PBEsol+D3(BJ) run on SnO2, P_O center in a sheet, 7.14% P doping finished: total magnetic moment per cell = 1 μB, maximum site-projected spin moment = 0.596 μB
PBE+D2 run on α-MoO3 [Pnma], freestanding sheet, thickness of 2 layers finished: electron affinity = 6.77 eV [measured: MoO3 (Pnma): electron affinity 6.4 eV]
rev-vdW-DF2 run on TaMoSe4 [P-6m2], neutral Vac_Se center (next to 3 Mo), cell size N_atoms = 24 finished: mean outward NN displacement Δr around the defect = -0.026 Å, largest displacement of a host atom = 0.039 Å
r2SCAN+D3(BJ)-ATM run on Sn3Se2S4 [P-1], freestanding sheet, thickness of 2 layers finished: electron affinity = 5.24 eV
DFT (PBEsol) run on HfTiCSi [Pm] finished: DOS near EF (about ±0.4 eV) = 0.412 states/eV per atom
DFT (PBEsol) run on IrPtSi2(010) surface [P21/m], slab thickness = 3.6 Å finished: surface energy γ = 1.67 J m⁻²
PET-MAD-S 1.6 (machine-learned potential) run on Ta2NbC3(001) surface [Immm], slab thickness = 14.1 Å finished: surface energy γ = 3.59 J m⁻²
DFT (PBEsol) run on CeFeSi(100) surface [P4/nmm], slab thickness = 4.0 Å finished: computed VBM–CBM gap = 0.16 eV
DFT (PBE) run on 1T-Nb2CS2, freestanding sheet, thickness of 2 layers finished: DOS near EF (about ±0.2 eV) = 0.262 states/eV per atom
PBE0@PBE run on GeSiO4 [C2221] finished: computed minimum vertical band gap = 7.177 eV
PBE+D3(BJ) run on AlGa2B3N3As3 [P-62m] (remark: doubtful: the cell and its end members may not have kept one structure) finished: ΔH_mix relative to GaBNAs (P-6m2) and AlBNAs (P-6m2) = -1.763 meV per atom
DFT (PBE) run on VMoN2(11-20) surface [P-6m2], slab thickness = 4.2 Å finished: mean nearest-neighbor separation = 2.005 Å, height difference between the highest and lowest nuclei in the film = 2.640 Å, shortest interatomic distance = 1.955 Å
DFT (PBE) run on CoCO3 [R-3c], neutral Co vacancy, 40-atom cell (remark: doubtful: the moment doesn't fit the electron count, so bands are partly filled on this k-mesh) finished: total magnetic moment per cell = 3.478 μB, maximum site-projected spin moment = 2.684 μB
HSE06@PBE run on In2Al2P3As [Pmm2] finished: computed widest DOS gap near the Fermi level EF = 2.037 eV, computed electronic gap between occupied and empty levels = 2.037 eV
DFT-LDA run on Mg3ICl5 [P31m] finished: volume = 23.5 A^3/atom
r2SCAN meta-GGA run on AuGa(001) surface [Pnma], slab thickness = 6.3 Å finished: mean nearest-neighbor separation = 2.582 Å, height difference between the highest and lowest nuclei in the film = 5.043 Å, shortest interatomic distance = 2.576 Å
DFT (PBEsol) run on C, freestanding sheet finished: work function φ = 4.33 eV
DFT-LDA run on Heusler Ni2MnSn [Fm-3m], (110) surface, 4.2 Å film (remark: doubtful: it includes the strain energy of another functional's geometry) finished: surface energy γ = 1.64 J m⁻²
rSCAN run on GaAlN2(11-20) surface [R3m], slab thickness = 9.5 Å (remark: doubtful: it includes the strain energy of another functional's geometry) finished: surface energy γ = 2.22 J m⁻²
HSE03 run on hexagonal-diamond Ge(0001) surface, H-terminated 9.9 Å slab finished: electron affinity = 3.74 eV
DFT-LDA run on In3NP2(11-20) surface [P3m1], slab thickness = 5.9 Å (remark: doubtful: it includes the strain energy of another functional's geometry) finished: surface energy γ = 0.76 J m⁻²
DFT (PBE) run on BaSrCuO2Br [R3m], Na substituting for Ba, 1 in 4 (remark: doubtful) finished: total magnetic moment per cell = 0.000 μB, maximum site-projected spin moment = 0.000 μB
DFT-LDA run on Ni2GeSi [P21], (100) surface, 13.7 Å film finished: work function φ = 4.72 eV
DFT (PBE) run on CaSn(100) surface [Cmcm], slab thickness = 4.8 Å finished: mean nearest-neighbor separation = 3.028 Å, height difference between the highest and lowest nuclei in the film = 2.401 Å, shortest interatomic distance = 2.886 Å
HSE06@PBE run on BiInSe2Te [R3m], freestanding sheet, 1 monolayer (remark: doubtful) finished: ionisation energy = 5.99 eV
PET-OMat-S (machine-learned potential) run on Mg6HgSn [P4/mmm], neutral Hg_Sn center, 32 atoms per supercell, pure elements as reference finished: E_f = -0.09 eV
rVV10 run on MoSeTe [P63mc], freestanding sheet, 1 monolayer finished: formation enthalpy = -0.26 eV per atom
DFT-LDA run on Ga2CS [R3m] finished: cell parameter a = 3.471 Å, lattice parameter c = 18.14 Å
DFT (PBEsol) run on CuPt-ordered InGaSb2(11-20) surface [R3m], slab thickness = 6.7 Å (remark: doubtful: the gap is so narrow that the bands may be crossed or inverted) finished: computed minimum vertical band gap = 0.409 eV [measured: bulk Ga0.5In0.5Sb (alloy, F-43m): band gap 0.43 eV]
DFT (PBE) run on TaRu3(111) surface [Pm-3m], slab thickness = 6.7 Å (remark: doubtful: it includes the strain energy of another functional's geometry) finished: surface energy γ = 2.36 J m⁻²
vdW-DF-cx run on NiRu [P4/mmm] finished: DOS near EF (about ±0.2 eV) = 1.337 states/eV per atom, ⟨vF⟩ = 3.829 10⁵ m/s
SevenNet-0+D3(BJ) (machine-learned potential) run on Bi3SbTe6 [Cm], neutral Vac_Te center (site 2 of 6), 30 atoms per supercell, pure elements as reference finished: E_f = 1.30 eV